Computed values

Task: estimate the MACE-MPA-0 (machine-learned potential) result for a neutral H interstitial in NiAl7 (C2/m) (32-atom cell, from the pure elements).
Answer: E_f 0.44 eV

Q: What does rev-vdW-DF2 give for a neutral Te-site vacancy (VTe) (site 1 of 7) in trigonal GeBiSb₃Te₇ (P3m1, no. 156) (36-atom cell)?
A: The average outward breathing displacement of the defect's nearest neighbours is -0.154 Å and the largest atomic shift in the host crystal is 0.159 Å.

Task: estimate the DFT (LDA) result for the (100) surface plane of orthorhombic Ag₃Al intermetallic (Pmmn, no. 59) (6.9 Å film) (remark: doubtful).
Answer: electronic density of states near the Fermi level (within about 0.2 eV) 0.453 states/eV per atom

Task: estimate the DFT-PBE result for the (100) surface plane of monoclinic ordered W₀.₄Mo₀.₆ (C2/m, no. 12) (3.5 Å film).
Answer: electronic density of states near the Fermi level (within about 0.2 eV) 1.077 states/eV per atom

Q: What does r2SCAN+rVV10 give for Zr-site vanadium in trigonal ZrTa₂C₃ (zirconium tantalum carbide) (P3̄m1, no. 164) (1 in 4)?
A: The substitution energy E_sub is 1.86 eV.

Task: estimate the DFT-PBE result for the (112̄0) surface plane of trigonal ordered Cd₀.₂₅Zn₀.₇₅S₀.₅Se₀.₅ (P3m1, no. 156) (8.0 Å film).
Answer: ionization potential (IP) 5.88 eV

Task: estimate the DFT (LDA) result for Br substituting for Se (site 3 of 3) in TiMo3Se3Te5 (P3m1) (1 in 9).
Answer: electronic density of states near the Fermi level (within about 0.4 eV) 0.342 states/eV per atom

Q: What does DFT-PBEsol give for a neutral Si-site vacancy (VSi) (site 5 of 5) in trigonal SnSi₅ (tin silicide) (P3̄m1, no. 164) (36-atom cell)?
A: The electronic density of states near the Fermi level (within about 0.4 eV) is 0.174 states/eV per atom.

Q: What does BLYP give for the (112̄0) surface plane of hexagonal TiCu intermetallic (P6̄m2, no. 187) (5.4 Å film)?
A: The E_vac − EF is 2.56 eV.

Task: estimate the DFT-PBE result for monoclinic ZrWGa₆ intermetallic (C2/m, no. 12).
Answer: electronic density of states near the Fermi level (within about 0.4 eV) 0.335 states/eV per atom

Task: estimate the DFT-PBEsol result for monoclinic Al₂Ga₂InScN₆ (Cm, no. 8).
Answer: E_form -0.94 eV per atom

Q: What does DFT-PBE give for Pb substituting for In in wurtzite InN (P63mc) (25% Pb)?
A: The lattice constant a is 3.632 Å, the unit cell dimension c is 5.960 Å, the average distance from the impurity site to the 4 nearest atoms is 2.313 Å and the atomic volume change ΔΩ/Ω0 is 5.968 %.